First-principles data

r²SCAN run on Mg2Ru2Sn (P4/mbm), (100) surface, 13.2 Å film finished: vacuum work function = 3.91 eV
SOGGA run on (110)-oriented Cr₅Ir surface (P4/mmm), t_film = 4.0 Å (remark: doubtful) finished: vacuum work function = 4.89 eV